{"compound": "Co at the coincidence interface of Mo(110) with N-terminated wurtzite AlN(000-1)", "system": "one solute atom per 0.84 nm², matched at 6:5 surface cells, rotated by 19.5°, AlN strained by 1.4% and -0.6%", "method": "r2SCAN", "remark": "not checked against measurements; an idealized interface, with no sites tried inside the AlN", "fracture-surface segregation energy of a solute in Mo, from a bulk substitutional site to the Mo fracture surface, negative if bound [eV]": -0.46}
{"compound": "In solute at the Σ17 (530)[001] symmetrical tilt GB in bcc Mo", "system": "one solute atom per 0.87 nm²", "method": "r2SCAN", "remark": "not checked against measurements", "free-surface segregation energy, ΔE_seg^FS, relative to substitutional solute in bulk Mo, with the solute where cleavage leaves it (negative = segregation favored) [eV]": -2.11}
{"compound": "P solute at the Mo(110)∥BLG coincidence-lattice interface", "system": "one solute atom per 1.12 nm², matched at 16:22 surface cells, rotated by 6.2°, graphene strained by -0.1% and -2.6%", "method": "r²SCAN+rVV10", "remark": "not checked against measurements; an idealized interface, with no sites tried inside the graphene", "free-surface segregation energy from a substitutional site in bulk Mo (negative if bound) (solute on the graphene fracture surface) [eV]": 3.36}
{"compound": "Ag at the coincidence boundary between Mo (110) and 3C-SiC (111) terminated by Si", "system": "one solute atom per 0.84 nm², matched at 6:5 surface cells, rotated by 19.5°, SiC strained by 2.3% and 0.2%", "method": "r2SCAN", "remark": "not checked against measurements; an idealized interface, with no sites tried inside the SiC", "fracture-surface segregation energy of a solute in Mo, from a bulk substitutional site to the Mo fracture surface, negative if bound [eV]": -1.96}
{"compound": "Zr at the coincidence-site interface formed by joining Mo(110) to Ru(0001)", "system": "one solute atom per 1.05 nm², matched at 15:16 surface cells, rotated by 24.7°, Ru strained by 3% and 0.9%", "method": "r2SCAN", "remark": "not checked against measurements; an idealized interface, with no sites tried inside the Ru", "surface segregation energy of the solute at the Ru fracture surface relative to a substitutional site in bulk Mo (negative = favorable) [eV]": -0.85}
{"compound": "Mn at the Mo(110)/TiN(001) coincidence interface", "system": "one solute atom per 0.84 nm², matched at 12:10 surface cells, rotated by 26.2°, TiN strained by -1.9% and -4.1%", "method": "r2SCAN", "remark": "not checked against measurements; an idealized interface, with no sites tried inside the TiN; the fracture surfaces are metastable", "ΔE_seg (free surface) for a solute moving from a bulk Mo substitutional site onto the TiN fracture surface, negative if bound [eV]": 1.76}